With PET-OMat-S (machine-learned potential), we obtain for Zr4FeNiAs2 [#6] a volume per atom of 17.8 Å3/atom.

Calculations on CaP4 [P21/c] with r2SCAN+D3(BJ)-ATM yield a volume per atom of 22.8 Å3/atom.

Calculations on Ba3SrCd4Sb4Br4 [Pm] with PET-MAD-S 1.6 (machine-learned potential) yield a volume per atom of 34.4 Å3/atom.

Calculations on Hf2SnSiO8 [#44] with SevenNet-l3i5 (machine-learned potential) yield a volume per atom of 11.5 Å3/atom.

Calculations on ScTiIrNi [F-43m] with MACE-MPA-0 (machine-learned potential) yield a volume per atom of 15.5 Å3/atom.

With r2SCAN+rVV10, we obtain for Ti2TaFe [#123] a volume per atom of 15.0 Å3/atom.

Calculations on W2Pt4Ni3 [#12] with r2SCAN meta-GGA yield a volume per atom of 13.7 Å3/atom.

Calculations on VCo4Al5 [#123] with r2SCAN meta-GGA yield a volume per atom of 11.8 Å3/atom.

With DFT (PBEsol), we obtain for Ti2NbWCo2 [#139] a volume per atom of 14.1 Å3/atom.

With DFT (PBEsol), we obtain for Zn3CdGe2Pb2As8 [#5] a volume per atom of 24.9 Å3/atom.

Calculations on Pt2Co4NiAl7 [#6] with BEEF-vdW yield a volume per atom of 12.7 Å3/atom.

Calculations on Ir2Pd3 [#166] with DFT (PBEsol) yield a volume per atom of 14.3 Å3/atom.